crystal & case & functional & remark & cross section for momentum transfer at an energy of 100 eV [Å²] & cross section for momentum transfer at an energy of 300 eV [Å²] & cross section for momentum transfer at an energy of 1000 eV [Å²] & cross section for momentum transfer at an energy of 3000 eV [Å²] \\
\hline
N–Cl pair (neutral atoms, isolated) & lowest electronic state found, classical scattering by the repulsive part of the potential, by centre-of-mass energy & scalar-relativistic ωB97M-V & not checked against measurements & 2.01 & 1.14 & 0.464 & 0.182 \\
Ge–Br pair (neutral atoms, isolated) & lowest electronic state found, classical scattering by the repulsive part of the potential, by centre-of-mass energy & scalar-relativistic LDA & not checked against measurements & 4.03 & 2.48 & 1.38 & 0.720 \\